Calculated properties

At the r²SCAN with semicore states level, a Zn atom (bonded to 4 O at 1.97 to 2.08 Å) in a-In-Zn-O (cation ratio In:Zn = 1:2) (defect-free, quenched sample 4) (remark: such values missed their lab check; a learned potential made the glass) shows a QCC C_Q for Zn-67 of -20.0 MHz. At the DLPNO-CCSD(T)/CBS//B3LYP-D4 plus ωB97M-V/SMD solvation level, the wet hydrolysis step breaking the Si–C bond of SiF3–C2H5, a low-k film cluster model with or without prior plasma exposure (3 further explicit waters, in pure water, associative path) (remark: this method missed its lab check) shows a largest free energy barrier at 25 °C measured from the reactants or any preceding minimum of 161.7 kJ/mol and a log10(k_Eyring/s⁻¹) per bond at 25 °C in pure water of -15.5. According to ωB97M-V/SMD//B3LYP-D4, the Si(NH2)2–NH linkage (Si–N) in the cyclic silicon nitride cluster Si(NH2)2NH(SiH2NH)3 cleaved by water in aqueous solution (3 further explicit waters, in pure water, associative path) (remark: this method missed its lab check; ωB97M-V's Si-N barriers are far below those from measured etch rates) has an in vacuo electronic energy contribution to the free energy of activation at 25 °C of 27.1 kJ/mol, an implicit-solvent correction to the activation free energy at 25 °C of 2.9 kJ/mol, a ZPE part of the Gibbs barrier (25 °C) of 6.4 kJ/mol, a thermal enthalpy component of the free energy barrier at 25 °C of -2.2 kJ/mol and a −TΔ‡S (25 °C) of 50.9 kJ/mol. According to HSE06 on r²SCAN+rVV10 geometries, polar orthorhombic (Pca21) HfO2 with Mg on 6.25% of the cation sites and Ta on 12.5% of the cation sites (stress-free, one quasi-random Hf26Ta4Mg2O64 cell) (remark: not checked against measurements) has a computed band gap Eg (counting any defect levels) of 5.03 eV. At the r²SCAN level, cleavage through a sheet of Pt on Ti sites in the (100) plane of TiN (Fm-3m) (2.79 Pt per nm² or 1 per 4 primitive cells of the plane, neutral cell, cut between atomic planes 2.12 Å apart, with Ti and N outermost on both sides) shows a traction at a rigid opening displacement of 0.25 Å of 23.7 GPa, a traction at a rigid opening displacement of 0.33 Å of 24.4 GPa, a traction at a rigid opening displacement of 0.45 Å of 23.1 GPa, a traction at a rigid opening displacement of 0.65 Å of 18.5 GPa, a traction at a rigid opening displacement of 0.9 Å of 13.7 GPa and a traction at a rigid opening displacement of 1.4 Å of 7.51 GPa. According to ωB97M-V//ωB97X-D3(BJ), the gas-phase dissociation MnCp(C2Me2)(CO)⁻ → Mn(C2Me2)(CO)⁻ + Cp (C2Me2: 2-butyne) (remark: not checked against measurements; a ground state's spin is unsure; spin-contaminated) has an E_diss at 0 K of 2.98 eV. At the rev-vdW-DF2 level, an ordered monolayer of the amine C6H7N (R-NH2 → RNH2*, R = phenyl) on unpassivated (10-10) face of wurtzite ZnO (2.98 molecules per nm², 1 per cell) shows an average number of bonds anchoring the adsorbate to the surface of 1 per molecule and a N(molecule)–Zn(surface) bond length of 2.09 Å. According to HSE06 ΔSCF on r²SCAN geometries, amorphous In-Ga oxide (In:Ga = 1:5) (defect-free, quenched sample 4) (remark: such values missed their lab check; a learned potential made the glass) has a mean O 1s − In 3d core-level binding energy difference minus that of crystalline In2O3 of 0.25 eV and an offset of the mean oxygen 1s minus gallium 2p binding-energy difference from the crystalline beta-Ga2O3 value of -0.18 eV.